FeRhNi₂ in P4/mmm, neutral missing Rh atom, 32-atom cell, μ_i = μ_i(pure element); r²SCAN; defect formation energy 2.20 eV
Ru₂CoPtAl₄ in Cmmm, neutral missing Ru atom, 32-atom cell, μ_i = μ_i(pure element); GGA-PBEsol; defect formation energy 2.00 eV